With r²SCAN+rVV10, we obtain for Bi1 Sb1 Sn1 Zn1 (No. 160) a ¹¹⁹Sn quadrupole splitting of 0.71 mm/s.